Calculations on a neutral Ag vacancy (site 2 of 2) in Ag4Al3 [R3] (28-atom cell, Ag-rich) with rev-vdW-DF2 (remark: doubtful: it includes the strain energy of another functional's geometry) yield a defect formation energy of 0.52 eV.